Calculated properties

compound, space group, theory, G [GPa], elastic modulus [GPa], Poisson ratio, crystal density [g/cm3], bulk modulus −V(∂P/∂V) [GPa], universal anisotropy, experiment
rhombohedral silver(I) nitrate, "R3m, no. 160", r²SCAN, 6.5, 18.5, 0.43, 4.62, 38.2, 19, "AgNO3 (Pbca): bulk modulus = 28.8 GPa; AgNO3 (orthorhombic, Pbca): density = 4.35 g/cm³"